Computed values

formula, symmetry, theory, remark, ω_max(Γ) [1/cm]
orthorhombic Zn3BeSeTeS2, No. 25, HSE06, without LO-TO splitting, 505